Computed values

When NiBa₂Ge₂P₅ [P1̄, triclinic] is calculated with r2SCAN meta-GGA, the ρ_calc is 4.43 g/cm³, the formation energy with respect to competing phases is 82 meV atom⁻¹, the E_coh is 3.99 eV/atom and the density of states at the Fermi level is 0.26 per eV per atom.

We ran r2SCAN meta-GGA on TaMoMn2Fe2Al2 [R-3m] and found that its mean atomic volume is 13.5 Å³ per atom.

When GaNi₃Mn₂ [P3̄m1, trigonal] (double counting: fixed, bands: r2scan, kelvin: 600) is calculated with r2SCAN+DMFT at 600 K with a fixed double counting, paramagnetic, the Eg (DMFT, paramagnetic) is 0.0 eV, the largest screened local moment along one axis from paramagnetic DMFT is 3.52 μ_B and the largest instantaneous local magnetic moment along one axis from DMFT is 3.69 μ_B.

When germanium disulphide [Ibam, orthorhombic] is calculated with HSE06 hybrid DFT, the calculated smallest direct gap is 3.26 eV.

When the (01-12) surface of CuNiO3 [R3c] is calculated with r2SCAN meta-GGA, the surface formation energy is 1.12 J/m2.

We ran r2SCAN meta-GGA on TiScN₂ [R3̄m, rhombohedral] and found that its orientationally averaged coefficient of linear thermal expansion αL at room temperature from fully quasiharmonic r²SCAN calculations is 7.6 ×10⁻⁶ K⁻¹ and its fraction of the positive contribution to thermal expansion canceled by modes with negative Grüneisen parameters at room temperature (r2SCAN) is 0.00 %.

When the (010) surface of Rb3LiGe2Si2 [Pnma] is calculated with r2SCAN meta-GGA, the surface formation energy is 0.33 J/m2.

We ran r2SCAN meta-GGA on Mn₂RaN₂ [P3̄m1, trigonal] and found that its maximum local magnetic moment is 3.40 μ_B, its saturation magnetization is 0.00 T, its abs(P(EF)) is 0.00 % and its magnetic energy difference ΔE = E_other − EFM (lowest-energy other order) is -481 meV per magnetic atom.

We ran constrained RPA (on r2SCAN's bands without spin) on NbRuLi₂O₆ [Pc, monoclinic] (bands: r2scan) and found that its Hubbard parameter U of the frontier d bands in the constrained random-phase approximation is 2.0 eV, its on-site exchange interaction J of the frontier d bands in the constrained random-phase approximation is 0.22 eV, its U/W (cRPA, frontier d bands) is 0.87 and its ion-to-ion electron-transfer cost over the orbitals' spread due to hopping is 1.19.

We ran r2SCAN+rVV10 on Y₂BaTe₄ [Cm, monoclinic] and found that its formation enthalpy is -1.78 eV/atom.

We ran r2SCAN meta-GGA on V₃Mg₆Li₂₃N₁₆ [I4̄3m, cubic] and found that its mean atomic volume is 9.9 Å³ per atom.

When MnSr₃SbF₅ [P6₃mc, hexagonal] is calculated with r2SCAN+U, the maximum local magnetic moment is 3.96 μ_B, the saturation magnetization is 0.00 T and the magnetic energy difference ΔE = E_other − EFM (lowest-energy other order) is -85 meV per magnetic atom.

When TiGa₂BaO₆ [R3, rhombohedral] is calculated with r2SCAN meta-GGA, the mean atomic volume is 13.8 Å³ per atom.

When Pt₈Co₅Li₃ [P4/mmm, tetragonal] is calculated with r2SCAN meta-GGA, the μ_0M (r2SCAN) is 0.72 T.

We ran r2SCAN+rVV10 on a (1 1 0)-oriented HgNa₂Ge surface [Cmcm, orthorhombic] and found that its surface formation energy is 0.46 J/m2.

When PtCaBaAs₂ [P2₁, monoclinic] is calculated with r2SCAN meta-GGA, the ρ_calc is 6.60 g/cm³, the formation energy with respect to competing phases is 68 meV atom⁻¹ and the E_coh is 4.25 eV/atom.

When Zn₃IrU₂ [P6₃/mmc, hexagonal] is calculated with derived from the RPA on the volume (on r2SCAN's orbitals), the theoretical density from the RPA equilibrium volume is 14.23 g/cm³.

We ran r2SCAN+rVV10 on Bi₃AlInCu₃ [P2₁/c, monoclinic] and found that its ρ_calc is 9.03 g/cm³, its formation energy with respect to competing phases is 47 meV atom⁻¹, its E_coh is 3.36 eV/atom and its density of states at the Fermi level is 0.29 per eV per atom.

We ran r2SCAN meta-GGA on RuCs₂H₈ [C2/c, monoclinic] and found that its modulus of rigidity is 6 GPa and its E is 16 GPa.

When Fe₃Sb₂ [P2₁/m, monoclinic] is calculated with r2SCAN+rVV10, the mean atomic volume is 16.9 Å³ per atom.

We ran r2SCAN meta-GGA on Fe₂MgY [Pmma, orthorhombic] and found that its ρ_calc is 4.62 g/cm³, its formation energy with respect to competing phases is 57 meV atom⁻¹, its E_coh is 3.79 eV/atom and its density of states at the Fermi level is 0.80 per eV per atom.

We ran r2SCAN meta-GGA on MnCo₃N₄ [P4̄3m, cubic] and found that its ρ_calc is 6.24 g/cm³, its formation energy with respect to competing phases is 104 meV atom⁻¹, its E_coh is 4.62 eV/atom and its density of states at the Fermi level is 0.40 per eV per atom.

We ran r2SCAN meta-GGA on Pt₇Co₃ [C2/m, monoclinic] and found that its formation enthalpy is -0.12 eV/atom.

When GaLaBa₂S₅ [Pnma, orthorhombic] is calculated with r2SCAN meta-GGA, the ρ_calc is 4.53 g/cm³ and the E_coh is 4.94 eV/atom.

When Ga₂KSbSe₂ [P4̄m2, tetragonal] is calculated with r2SCAN+rVV10, the modulus of rigidity is 19 GPa and the E is 50 GPa.

We ran r2SCAN+rVV10 on 1T-iridium ditelluride and found that its formation enthalpy is -0.30 eV/atom.

When Zn2MnSnO6 [P1] is calculated with r2SCAN+U+rVV10, the calculated VBM–CBM gap is 0.99 eV.

When Au₂Co₃O₆ [P3̄m1, trigonal] is calculated with r2SCAN+U, the magnetic moment is 0.04 Bohr magnetons per atom.

We ran DFT (PBEsol) on TiV8 [P-3m1] and found that its compression modulus is 182 GPa.

We ran r2SCAN+rVV10 on Fe2NbIn [P3m1] and found that its ρ_calc is 8.03 g/cm³, its E_coh is 4.64 eV/atom and its density of states at the Fermi level is 0.472 per eV per atom.

When Ba4Mn2TaSbO11F [Cm] is calculated with r2SCAN meta-GGA (remark: not an altermagnet), the spin polarisation of the current along its most favourable direction is 0.00 %, the maximal altermagnetic spin-splitting energy is 0.00 eV and the mean altermagnetic band splitting is 0.000 eV.

We ran r2SCAN+rVV10 on CuMgCdInSe4 [Pc] and found that its ρ_calc is 5.10 g/cm³, its formation energy with respect to competing phases is 21 meV atom⁻¹ and its E_coh is 3.39 eV/atom.